First-principles data

With HSE06+D3(BJ)//r2SCAN+rVV10, we obtain for a 6-atom Au cluster on Si(111), with one CH3 on each top Si atom (lowest form found, unreacted with the surface) (remark: the same calculation in r2SCAN+rVV10 missed its lab check) an E_bind per atom, free-atom reference (positive = stable) of 2.05 eV and a dissociation energy into adsorbed 4-atom and 2-atom clusters of 2.46 eV.